DD-RSH-CAM run on 3R-MoS2 (R3m), interstitial chlorine atom (Cl_i) finished: nearest-neighbour Cl–S distance, charge state +1 = 1.91 Å, nearest-neighbour Cl–S distance, charge state -1 = 2.50 Å